Computed values

Ir3Rh2Cr4 (C2/m, no. 12), 193Ir Mössbauer spectrum by DFT (r2SCAN) -> mean isomer shift against Ir metal 1.12 mm/s
Mg2Ta2FeCoIr2 (P-4m2), 193Ir Mössbauer spectrum by DFT (r2SCAN) -> mean isomer shift against Ir metal 1.62 mm/s
Ir9Y2La (R-3m, no. 166), 193Ir Mössbauer spectrum by DFT (r2SCAN) -> mean isomer shift against Ir metal 0.93 mm/s
Mo2Rh3Ir3 (Pm), 193Ir Mössbauer spectrum by DFT (r2SCAN) -> mean isomer shift against Ir metal 0.83 mm/s